[PBE] CsCu₃S₂ [P3̄m1], uniaxially strained by -3% along [11̄00]: computed bandgap = 1.7 eV